First-principles data

Within PBEsol on HSE06 geometries, a B–Mn defect pair (B_Ga–Mn_Ga) in GaN (charge +2, spin 1, about Cs symmetry, nucleus: Ga with 4 N at 1.92 to 2.00 Å, 3.16 Å from the atom with the most spin, mean of 2 alike) (remark: the isotropic part lacks core polarization) is found to have an isotropic ⁶⁹Ga hyperfine coupling a of 30.4 MHz and an axial ⁶⁹Ga hyperfine coupling b (A∥ = a + 2b) of 2.91 MHz.